DFT results

[PET-OMat-S (machine-learned potential)] Pt2CdGa2 (P-3m1): elastic constant C44 = 30.54 GPa, Poisson's ratio (Hill average) = 0.385, longitudinal speed of sound in a polycrystal = 3.622 km/s, transverse speed of sound in a polycrystal = 1.565 km/s, elastic Debye temperature = 199.7 K
[PET-OMAD-S (machine-learned potential)] Ti2TaAl3 (P-3m1, No. 164): elastic constant C44 = 47.32 GPa, Poisson's ratio (Hill average) = 0.289, longitudinal speed of sound in a polycrystal = 5.680 km/s, transverse speed of sound in a polycrystal = 3.096 km/s, elastic Debye temperature = 407.8 K
[AM05] TiPdGe (F-43m): elastic constant C44 = 77.51 GPa, Poisson's ratio (Hill average) = 0.335, longitudinal speed of sound in a polycrystal = 5.474 km/s, transverse speed of sound in a polycrystal = 2.725 km/s, elastic Debye temperature = 354.5 K
[GGA-PBEsol] In4GaAl3Sb8 (I-4m2, No. 119): elastic constant C44 = 31.53 GPa, Poisson's ratio (Hill average) = 0.281, Vickers hardness (empirical estimate) = 3.712 GPa, longitudinal speed of sound in a polycrystal = 3.941 km/s, transverse speed of sound in a polycrystal = 2.176 km/s, elastic Debye temperature = 228.2 K